Computed values

crystal  space group  method  Ru 4d orbital occupancy per atom  Ru 4d-band center vs. EF (occupied states) [eV]  Al 3p orbital occupancy per atom  Al 3p-band center vs. EF (occupied states) [eV]  P 3p orbital occupancy per atom  P 3p-band center vs. EF (occupied states) [eV]
Ru4Al3P  Pmmm, orthorhombic  r2SCAN meta-GGA  7.6  -2.48  2.0  -4.04  3.2  -5.59